Computed values

Crystal & Space group & Case & Functional & Result \\
\hline
trigonal Sn$_2$VS$_3$Se$_3$ & P3m1 & -1.2% uniaxial strain parallel to [1$\bar{1}$00] & PBE+D3(BJ) & lattice constant a 3.588 Å; lattice constant c 17.55 Å; density 5.236 g/cm³; mean distance to the nearest neighbour 2.559 Å; shortest distance from S to its first shell of neighbours 2.555 Å; longest distance from S to its first shell of neighbours 2.573 Å \\
Co3PdGeSi3 & R3 & - & r²SCAN & density of states within about 0.2 eV of the Fermi level 0.426 states/eV per atom \\
hexagonal AlBNAs & P$\bar{6}$m2 & keeping the AlBNP lattice & PET-MAD-S 1.6+D3(BJ) (machine-learned potential) & elastic constant C11 498.9 GPa; elastic constant C12 228.7 GPa; elastic constant C13 12.36 GPa; elastic constant C33 43.21 GPa; elastic constant C44 -4.26 GPa \\
HfMoO5 & Pm & -1.5% uniaxial strain along [100] & PBE & lattice constant a 3.905 Å; lattice constant b 3.799 Å; lattice constant c 6.609 Å; density 6.078 g/cm³; mean distance to the nearest neighbour 1.891 Å; shortest distance from Mo to its first shell of neighbours 1.772 Å \\